Simulation summary

r²SCAN+rVV10 gives Be4P2Te (#119) a bulk modulus of 84 GPa.
r2SCAN gives Cr3Si-type V3Ni a bulk modulus of 202 GPa.
r²SCAN+rVV10 predicts that indium oxyfluoride (#11) has a bulk modulus of 132 GPa.
PBEsol gives Co4Pd6Pt4Zn (#139) a bulk modulus of 226 GPa.
r2SCAN gives Mn4OsIr2Ga (#139) a bulk modulus of 191 GPa.
r²SCAN+U gives CuFe2O2F4 (P42nm) a bulk modulus of 142 GPa.
r2SCAN gives Ni2Pd16B3 (#12) a bulk modulus of 171 GPa.
r2SCAN gives Ni2Pd9AlTe2 (#123) a bulk modulus of 141 GPa.
r2SCAN predicts that MgTi2VN4 (#13) has a bulk modulus of 240 GPa.
r2SCAN predicts that Ni3AlSi2 (#191) has a bulk modulus of 176 GPa.
r2SCAN predicts that WRe3N (#186) has a bulk modulus of 393 GPa.
r2SCAN gives BeMoSiO6 (#1) a bulk modulus of 46 GPa.